Within ωB97M-V/SMD//B3LYP-D4 with no outer waters, aqueous-phase [CaF(OH)(H<sub>2</sub>O)<sub>6</sub>] (distorted square antiprismatic, singlet) is found to have a partial charge on Ca from IAO population analysis of 1.78 e, an IAO-derived charge of ligand F of -0.84 e, a mean net charge per inner-sphere water molecule in the intrinsic atomic orbital basis of -0.03 e, a partial charge on the hydroxide ligand from intrinsic atomic orbital analysis of -0.73 e and a highest IAO charge on any H atom of 0.424 e. Within ωB97M-V/SMD//B3LYP-D4 with no outer waters, Ca(C<sub>2</sub>H<sub>3</sub>O<sub>2</sub>)(H<sub>2</sub>O)<sub>6</sub>⁺ (aq) (dodecahedral, singlet, ligand bound by 2 carboxyl O; ligand, in any protonation state: acetate) is found to have a partial charge on Ca from IAO population analysis of 1.74 e, an intrinsic atomic orbital charge on the acetate ligand of -0.92 e, a mean net charge per inner-sphere water molecule in the intrinsic atomic orbital basis of 0.03 e and a highest IAO charge on any H atom of 0.426 e.